{"compound": "Ba2SrMg2As4", "space_group": "C2/m", "method": "LDA", "remark": "doubtful: it includes the strain energy of another functional's geometry", "energy of mixing from Ba3Mg2As4 and Sr3Mg2As4 in the C2/m structure [meV/atom]": -12.00}